First-principles data

crystal  symmetry  case  method  remark  result
Ti_ad on free-standing ML GaS  -  -  HSE06  -  highest thermodynamically stable charge state 2 e; minimum stable defect charge q_min -1 e
rock salt MgO  -  Na on the Mg site  HSE06  a further charge may be stable; not checked against measurements  maximum stable charge state, q_max 0.00 e; lowest stable charge state q -1 e
baddeleyite (ZrO₂)  -  interstitial Ta  DD-RSH-CAM  a lower state may be missing; a further charge may be stable; this method missed its lab check  maximum stable charge state, q_max 5 e; lowest stable charge state q 0.00 e
bixbyite Y₂O₃  -  interstitial P  r²SCAN with HSE06 band edges  a lower state may be missing  maximum stable charge state, q_max 5 e; lowest stable charge state q -3 e
monoclinic As2Se3  P21/c  interstitial Ta  r²SCAN+rVV10 with HSE06 band edges  a lower state may be missing; a charge may not be stable; a further charge may be stable  maximum stable charge state, q_max 4 e; lowest stable charge state q -2 e
AlSb  No. 216  Ge on the Sb site  DD-RSH-CAM  this method missed its lab check  maximum stable charge state, q_max 0.00 e; lowest stable charge state q -1 e
ceria (CeO2)  Fm-3m  interstitial Zn  HSE06  a lower state may be missing; a further charge may be stable; this method missed its lab check  maximum stable charge state, q_max 2 e; lowest stable charge state q 0.00 e
α-GeTe  No. 160  interstitial As  DD-RSH-CAM  a lower state may be missing; this method missed its lab check  maximum stable charge state, q_max 0.00 e; lowest stable charge state q -1 e